First-principles data

With r2SCAN meta-GGA, we obtain for the (1 1 0) surface plane of TiTaIr2 intermetallic [P4/mmm] (slab thickness = 6.1 Å) a DOS within ~0.2 eV of EF of 0.809 states/eV per atom.
Calculations on calcium iron oxide (CaFe3O4) [Pm-3m] with HSE06 hybrid DFT (remark: doubtful: it includes the strain energy of another functional's geometry) yield a ΔHf of -1.78 eV/atom.
Calculations on the (1 1 0) surface plane of NiCuZnAl intermetallic [F-43m] (slab thickness = 4.1 Å) with r2SCAN meta-GGA yield a DOS within ~0.2 eV of EF of 0.556 states/eV per atom.
Calculations on the (010) surface of Ba3Ag4Sn2 [C2/m] (4.8 Å film) with HSE06 hybrid DFT yield a theoretical bandgap energy of 0.00 eV.
With HSE06 hybrid DFT, we obtain for the (0 0 1) surface plane of orthorhombic CsAgCl2 (slab thickness = 11.1 Å) a theoretical min. direct gap of 4.129 eV.
With r2SCAN meta-GGA, we obtain for the neutral V_Ru defect in Ti2Ru intermetallic [P4/mmm] (24-site supercell, μ_Ti at the Ti-rich limit) a defect formation energy of 1.41 eV.
With r2SCAN meta-GGA, we obtain for the neutral V_Lu defect in LuNi4Cd intermetallic [F-43m] (24-atom host supercell) a DOS within ~0.4 eV of EF of 1.023 states/eV per atom.
With DFT (PBEsol), we obtain for the As_Te defect in Ra2TeF2 [I4/mmm] (substituted fraction x = 1/5) a net spin magnetic moment per cell of 0.996 μ_B.
With PET-OMat-S (machine-learned potential), we obtain for the neutral V_Nb defect (site 4 of 4) in HfTaNb6 intermetallic [Amm2] (32 atoms per supercell, pure elements as reference) a defect formation energy of 2.33 eV.
Calculations on the Na_Al defect in Pt2CuAl intermetallic [P4/mmm] (substituted fraction x = 1/8) with DFT (PBEsol) yield a DOS within ~0.4 eV of EF of 0.263 states/eV per atom.
Calculations on the (1 1 0) surface plane of Pd8AuSn2 intermetallic [C2/m] (slab thickness = 7.8 Å) with DFT-LDA (remark: doubtful: it includes the strain energy of another functional's geometry) yield a specific surface energy of 1.87 J m-2.
With r2SCAN meta-GGA, we obtain for the (10-10) surface of Rh2Au3Zn4 [P-3m1] (7.4 Å film) an electron work function of 4.56 eV.